Computed values

Crystal	Symmetry	Functional	Remark	Formation energy from the elements [eV atom⁻¹]
Li4Pd	Immm	HSE06	-	-0.26
In5Pd4Fe	P4/mmm	PBEsol	-	-0.35
Al3S2	R-3m	LDA	-	-0.54
Be2Hg2MgTe5	I-4m2	HSE06	-	-0.45
MnFe3Pb4	R3	r²SCAN	doubtful: it includes the strain energy of another functional's geometry	0.51
Ir3NbV2	P4/mmm	TM	-	-0.51
MnLaSb2	P4/nmm	r²SCAN	-	-0.85
Cu4AgCo3	Pmm2	r²SCAN	doubtful: it includes the strain energy of another functional's geometry	0.21
CdMgH4F8	F222	LAK	doubtful: it includes the strain energy of another functional's geometry	-2.35
Al4Ga2N3P3	P3m1	vdW-DF	-	-0.71
Fr9SbP2	Immm	HSE06	-	-0.09
cesium lead tribromide	R-3c	SCAN	doubtful: it includes the strain energy of another functional's geometry	-1.55
Zr4N4BrClI2	Aem2	r2SCAN+D3(BJ)	-	-1.95
PbMoTiC	P63mc	PBEsol	-	-0.33
Au3AgIn3Sb2	C2221	PET-OMAD-S (machine-learned potential)	-	-0.11
Re2MoTe6	P-6m2	optPBE-vdW	-	0.07